Calculated properties

WMoC (I-4m2, No. 119) by PBE => lattice constant a 4.306 Å, lattice constant c 8.059 Å, density 12.97 g/cm³, mean distance to the nearest neighbour 2.083 Å, shortest distance between two atoms 2.064 Å
ordered GaTe0.5Se0.5 (P63mc, No. 186), neutral Ga_Te center, 32-atom cell by PBE+D3(BJ) (remark: doubtful: the moment doesn't fit the electron count, so bands are partly filled on this k-mesh) => net spin moment of the cell 0.778 μB, largest spin moment on one atom 0.100 μB